Computed values

We ran PBEsol on MnMoAs2 (space group Pmn21) (spins up-down-up-down) and found that its average distance from each atom to its closest neighbor is 2.452 Å.

We ran r2SCAN on IrTiSr2O6 (space group C2/m) (in the unit cell of Sr2HfIrO6) and found that its average distance from each atom to its closest neighbor is 2.146 Å and its mean distance between the titanium site and the 6 closest atoms is 1.990 Å.

When orthorhombic ZrTeF<sub>2</sub> (space group Pmmn) (in the ThTeF<sub>2</sub> lattice) is calculated with r2SCAN, the average distance from each atom to its closest neighbor is 2.527 Å and the mean distance between the zirconium site and the 6 closest atoms is 2.463 Å.

When trigonal Pb<sub>5</sub>BeS<sub>3</sub>Se<sub>3</sub> (space group P3m1) (in the Hg<sub>5</sub>BeS<sub>3</sub>Se<sub>3</sub> lattice) is calculated with r2SCAN, the average distance from each atom to its closest neighbor is 2.484 Å and the mean distance between the lead site and the 4 closest atoms is 2.635 Å.

When Cu4Pb4TeSSe4 (space group P-1) (in the unit cell of Ba4Cu4TeSSe4) is calculated with r2SCAN, the average distance from each atom to its closest neighbor is 2.639 Å and the average distance from the Pb site to its first coordination shell is 3.454 Å.

When hexagonal ZrNi<sub>6</sub>Zn (space group P-6m2) (in the TiNi<sub>6</sub>Zn lattice) is calculated with PBEsol, the average distance from each atom to its closest neighbor is 2.444 Å and the mean distance between the zirconium site and the 12 closest atoms is 2.529 Å.

We ran PBEsol on orthorhombic RbCN (space group Pmmn) (in the KCN lattice) and found that its average distance from each atom to its closest neighbor is 1.735 Å and its mean distance between the rubidium site and the 8 closest atoms is 3.009 Å.

We ran r2SCAN on Magnéli phase V<sub>8</sub>O<sub>15</sub> (ε = +2.25% along [010], all other strain components zero) and found that its average distance from each atom to its closest neighbor is 1.859 Å, its distance from vanadium to the closest atom in its first coordination shell is 1.732 Å and its largest V–ligand distance in the first coordination shell is 2.154 Å.